r2SCAN meta-GGA predicts that Ag substituting for Ge in Si2GeO6 in C2 (1 in 4) has a net spin moment of the cell of 1 μB and a largest spin moment on one atom of 0.293 μB.
DFT (PBEsol) predicts that neutral Vac$_\text{Ga}$ in GaP (32 atoms per supercell) (remark: doubtful: the moment doesn't fit the electron count, so bands are partly filled on this k-mesh) has a net spin moment of the cell of 1.889 μB and a largest spin moment on one atom of 0.163 μB.
DFT (PBE) gives a neutral F interstitial in Ge3N4 in I-43d (28-atom cell) a net spin moment of the cell of 1 μB and a largest spin moment on one atom of 0.048 μB.
DFT (PBEsol) gives neutral Vac$_\text{Ge}$ in Ge$_2$SiN$_4$ in #122 (28 atoms per supercell) a net spin moment of the cell of 4 μB and a largest spin moment on one atom of 0.435 μB.
PBE+D3(BJ) predicts that Ga substituting for Si (site 6 of 7) in GeSi7C8 in P3m1 (14.3% Ga) (remark: doubtful) has a net spin moment of the cell of 0.012 μB and a largest spin moment on one atom of 0.036 μB.
DFT (PBE) predicts that a neutral In vacancy in Cu3In2AlO6 in C2/m (36-atom cell) (remark: doubtful: the moment doesn't fit the electron count, so bands are partly filled on this k-mesh) has a net spin moment of the cell of 0.812 μB and a largest spin moment on one atom of 0.175 μB.
DFT-LDA predicts that P$_\text{S}$ (next to 2 Zn) in MgCd$_2$ZnS$_2$O$_2$ in #38 (1 in every 8 substituted) (remark: doubtful: the moment doesn't fit the electron count, so bands are partly filled on this k-mesh) has a net spin moment of the cell of 0.801 μB and a largest spin moment on one atom of 0.346 μB.
r2SCAN+rVV10 predicts that neutral H$_\text{i}$ in MgNiO$_2$ in #12 (24 atoms per supercell) has a net spin moment of the cell of 11 μB and a largest spin moment on one atom of 1.669 μB.
DFT (PBEsol) predicts that Te$_\text{I}$ in CsRbSnI$_6$ in #216 (with 16.7% tellurium) (remark: doubtful: the moment doesn't fit the electron count, so bands are partly filled on this k-mesh) has a net spin moment of the cell of 0.815 μB and a largest spin moment on one atom of 0.329 μB.
HSE06 hybrid DFT gives Cd$_\text{Ga}$ in Sc$_2$GaN$_3$ in #164 (1 in every 4 substituted) (remark: doubtful) a net spin moment of the cell of 0.250 μB and a largest spin moment on one atom of 0.028 μB.
r2SCAN meta-GGA predicts that Cu$_\text{Ca}$ in Li$_3$CaMnN$_3$ in #148 (1 in every 4 substituted) (remark: doubtful: the moment doesn't fit the electron count, so bands are partly filled on this k-mesh) has a net spin moment of the cell of 0.744 μB and a largest spin moment on one atom of 1.939 μB.
optB88-vdW predicts that Bi substituting for Si in SiGe3C4 in P-43m (1 in 4) (remark: doubtful: the moment doesn't fit the electron count, so bands are partly filled on this k-mesh) has a net spin moment of the cell of 0.775 μB and a largest spin moment on one atom of 0.090 μB.
PBEsol+D3 predicts that Si$_\text{As}$ in In$_5$GaN$_4$As$_2$ in #157 (1 in every 6 substituted) (remark: doubtful) has a net spin moment of the cell of 0.246 μB and a largest spin moment on one atom of 0.066 μB.
PBE+D3(BJ) gives neutral Vac$_\text{Te}$ (site 3 of 6) in ScSb$_3$Te$_6$ in #8 (30 atoms per supercell) a net spin moment of the cell of 0.001 μB and a largest spin moment on one atom of 0.000 μB.
PBE+D3(BJ) gives Al$_\text{Ge}$ in Cd$_2$SnGeO$_6$ in #146 (1 in every 4 substituted) (remark: doubtful: the moment doesn't fit the electron count, so bands are partly filled on this k-mesh) a net spin moment of the cell of 0.587 μB and a largest spin moment on one atom of 0.038 μB.
PBE+D3 gives Cl substituting for Te (next to 3 Ga) in InGaTe2 in P-6m2 (1 in 16) (remark: doubtful) a net spin moment of the cell of 0.001 μB and a largest spin moment on one atom of 0.000 μB.
PBE+D3(BJ) predicts that a neutral Al vacancy (site 3 of 3) in GaAl3O6 in Cm (30-atom cell) has a net spin moment of the cell of 3 μB and a largest spin moment on one atom of 0.661 μB.
DFT (PBE) predicts that Cd substituting for Sc in zinc-blende ScN in F-43m (1 in 16) has a net spin moment of the cell of 0.999 μB and a largest spin moment on one atom of 0.095 μB.
DFT-LDA predicts that Bi$_\text{Mo}$ (site 1 of 3) in Mo$_2$SSe$_3$ in #187 (1 in every 12 substituted) (remark: doubtful) has a net spin moment of the cell of 0.000 μB and a largest spin moment on one atom of 0.000 μB.
DFT (PBE) predicts that neutral Vac$_\text{Zr}$ in cubic BaZrO$_3$ in #221 (40 atoms per supercell) (remark: doubtful: the moment doesn't fit the electron count, so bands are partly filled on this k-mesh) has a net spin moment of the cell of 3.335 μB and a largest spin moment on one atom of 0.389 μB.
DFT (PBEsol) gives Te substituting for Cl in TlCl in Fm-3m (1 in 16) a net spin moment of the cell of 1 μB and a largest spin moment on one atom of 0.241 μB.
DFT-LDA predicts that Cl$_\text{S}$ in Ga$_4$Te$_2$SeS in #156 (1 in every 4 substituted) (remark: doubtful: the moment doesn't fit the electron count, so bands are partly filled on this k-mesh) has a net spin moment of the cell of 0.552 μB and a largest spin moment on one atom of 0.081 μB.
r2SCAN meta-GGA predicts that a neutral I interstitial in Rb2O6IBr in R3m (30-atom cell) (remark: doubtful) has a net spin moment of the cell of 0.500 μB and a largest spin moment on one atom of 0.086 μB.
AM05 gives neutral Vac$_\text{Ti}$ in orthorhombic perovskite BaTiO$_3$ (30 atoms per supercell) a net spin moment of the cell of 4 μB and a largest spin moment on one atom of 0.412 μB.